We ran r²SCAN on the N-containing (111) twin boundary of NiSi (structure type MnP, N in interstitial positions) (areal solute density 2.63 atoms/nm²) and found that its shortest N-Si distance is 1.81 Å, its shortest N-Ni distance is 2.02 Å, its Bader charge of the N solute is -1.96 e and its expansion normal to the boundary, relative to the clean one is 0.06 Å.

When N trapped at a vacancy of Si in Ni3Si (space group Pm-3m) (N next to 1 Si and 4 Ni) is calculated with r²SCAN, the shortest N-Si distance is 1.81 Å, the shortest N-Ni distance is 1.83 Å, the distance of N from the nearest ideal Si site (an occupied one) is 1.54 Å and the distance of N from the nearest vacated Si site is 1.9 Å.

We ran r²SCAN on N migration by the interstitial mechanism in Pd2Si (space group P-62m) (at the highest saddle for diffusion in three dimensions, N next to 2 Si and 3 Pd) and found that its shortest N-Si distance is 1.82 Å, its shortest N-Pd distance is 2.04 Å, its distance of N from the nearest ideal Pd site is 1.66 Å and its length of N's hop is 1.28 Å.

When migration of the N interstitial in rhodium monosilicide (space group Pnma) (highest saddle point along the three-dimensional migration path, N adjacent to 2 Si and 2 Rh) is calculated with r²SCAN, the shortest N-Si distance is 1.77 Å, the shortest N-Rh distance is 2.00 Å, the distance of N from the nearest ideal Rh site is 1.59 Å and the length of N's hop is 2.82 Å.